DFT results

Within DFT-PBEsol, Ni substituting for Ir in L10 VIr in P4/mmm (1 in 16) is found to have a density of electronic states g(E) within roughly 0.4 eV on either side of the Fermi level of 1.032 states/eV per atom. A neutral H interstitial in trigonal BaSi2 in P-3m1 (27-atom cell) was studied in DFT-PBEsol (remark: doubtful), where its density of electronic states g(E) within roughly 0.4 eV on either side of the Fermi level equals 0.314 states/eV per atom. Within rev-vdW-DF2, In$_{2}$S$_{4}$Sc in Imma, no. 74 is found to have a density of electronic states g(E) within roughly 0.4 eV on either side of the Fermi level of 0.412 states/eV per atom. HfNi$_{2}$Si$_{2}$ in P4/nmm, no. 129 was studied in SG4, where its density of electronic states g(E) within roughly 0.4 eV on either side of the Fermi level equals 0.456 states/eV per atom.